Computed values

Calculations on a surface Al atom (bonded to F and 2 N, and to F of the adsorbate; 1.8 Å below the adsorbate-free surface's top heavy atom) beside reacted CF2 (split into C (on Al and N) and 2 × F (on Al)) on AlN(0001) with 0.75 F per top-layer Al atom (θ = 1.00 nm⁻²) with r2SCAN ΔSCF on r2SCAN+rVV10 geometries (remark: its lab check passed, but had no case like this; the slab has an unscreened polarization field; other products may be lower) yield a core-hole screening contribution to the Al 2p3/2 BE shift relative to the substrate signal of 0.63 eV.